First-principles data

carbon dioxide (Pbcn, #60)
functional: r2SCAN+D3(BJ)-ATM
relative energy vs. the P42/mnm polymorph: 4.43 meV atom⁻¹